First-principles data

* LiLa2FeO6 in R-3, pair: Fe Li: PET-OMATPES, in a cluster expansion on structures that the potential relaxed and DFT didn't antisite fraction at 1000 K from an MLIP-based cluster expansion 0.0 %, ordering energy from an MLIP-based cluster expansion 104 meV atom⁻¹